Calculations on Mg₃N₄SnSr (space group Cm) with DFT-PBEsol (remark: doubtful) yield a total (electronic + ionic) dielectric constant of 20.8.